Calculated properties

PW6B95-D3(BJ)//ωB97X-D3(BJ) predicts that the gas-phase addition MoO2Cl2 + NH3 → Mo(NH2O)(OH)Cl2 (remark: not checked against measurements) has a Δ‡H at 298 K (triplet PES, referenced to separated reactants) of 309.3 kJ mol⁻¹. PBEsol on r2SCAN geometries gives Cu at the Sc position (CuSc) in Al<sub>3</sub>Sc (scandium trialuminide) (Pm-3m) (remark: not checked against measurements) an E<sub>sol</sub>(Cu), μ_Cu = E<sub>bulk</sub>(Cu), μ_Sc = E<sub>bulk</sub>(Sc) of 2.63 eV. r2SCAN gives layered hexagonal Al<sub>0.67</sub>Sc<sub>0.33</sub>N doped with 8.33 cat% La, held flat (0 GPa, Al<sub>28</sub>Sc<sub>16</sub>La<sub>4</sub>N<sub>48</sub> quasirandom supercell, single configuration) (remark: the same calculation in HSE06 missed its lab check) a computed E<sub>gap</sub> (counting any defect levels) of 1.56 eV. B2GP-PLYP-D3(BJ)//ωB97X-D3(BJ) gives the reaction BCl(OH<sub>2</sub>)(g) + e⁻ → B(OH<sub>2</sub>)⁻(g, weakly bound fragment complex) + Cl(g) (remark: not checked against measurements) a 0 K thermochemical limit for the reaction of -0.69 eV. HSE06 ΔSCF on r2SCAN+rVV10 geometries predicts that an F atom (bonded to W, and to Hf of the surface; one of 2 alike) of intact adsorbed WF6 on clean monoclinic HfO<sub>2</sub>(-111) surface (at a coverage of 0.76/nm²) (remark: its lab check passed, but had no case like this; at best metastable, as a reacted form is lower) has a binding energy E<sub>b</sub> of the fluorine 1s level with respect to the vacuum level of the surface without adsorbates (calibrated to one measured line) of 690.22 eV. DLPNO-CCSD(T)/CBS//B3LYP-D4 plus ωB97M-V/SMD solvation predicts that the aqueous-phase attack of the OH⁻ ion that cleaves the Si–N bond of Si(OH)<sub>3</sub>-N(SiH<sub>3</sub>)<sub>2</sub> (a cluster representing silicon nitride) (3 extra explicit H2O, [etchant] = 1 M, associative alternative to the lowest pathway found) (remark: this method missed its lab check; ωB97M-V's Si-N barriers are far below those from measured etch rates) has a ΔG‡ at 25 °C (maximum rise in G from the reactants or any prior minimum) of 85.0 kJ mol⁻¹. LAK + defect scattering theory gives off-center Si on the Ca site in CaSi<sub>2</sub> (calcium disilicide) (R-3m) (remark: not checked against measurements; may not be converged with the cell's size) an average residual resistivity per at.% over crystal directions, dilute limit of 30.0 μΩ cm per at.%. rev-vdW-DF2 predicts that SiH<sub>4</sub> adsorbed on Br-precovered Mo(110) with 6.2 Br atoms per nm² (cell cross-section 1.12 nm^2) (remark: an adsorbed state may be short-lived; it may split as it lands) has a net Bader charge of the adsorbate of -0.57 e, a ΔΦ (after minus before adsorption) of 0.13 eV and a highest harmonic wavenumber of the adsorbate of 2135 cm^-1. r2SCAN gives the Ti interstitial (Ti<sub>i</sub>) in sinoite (disilicon dinitride oxide) a Bader charge of the Ti atom in charge state +3 of 1.96 e, a Bader charge of the Ti atom in charge state +2 of 1.54 e, a Bader charge of the Ti atom in charge state +1 of 1.04 e, a Bader charge of the Ti atom in charge state -1 of 1.06 e and a Bader charge of the Ti atom in charge state -3 of 1.58 e. HSE06 + Boltzmann transport with a constant mean free path predicts that LuPb3 (Pm-3m) (r2SCAN structure) (remark: the same calculation in r2SCAN missed its lab check) has an ordinary low-field Hall coefficient R<sub>H</sub> at 295 K (negative for electrons) of 2.50 ×10⁻¹⁰ m³/C. RPBE predicts that Si located at the Σ5 (001) twist grain boundary of fcc Rh (A = 0.72 nm² per solute) (remark: the same calculation in r2SCAN missed its lab check) has a solute segregation energy to the lowest-energy site from a substitutional site in bulk Rh (negative if bound) of -0.54 eV. ωB97M-V/SMD//B3LYP-D4 with 12 explicit outer waters gives the aqueous equilibrium [CoCl(H2O)5]²⁺ ⇌ [CoCl(OH)(H2O)4]⁺ + H⁺ (remark: this method missed its lab check; the method's mean absolute error on like measurements is 1.6 log units; a species may have a lower form) a pK_a at 25 °C of 4.3 and a standard free energy of reaction (ΔG°_r, 25 °C) of 24.5 kJ mol⁻¹.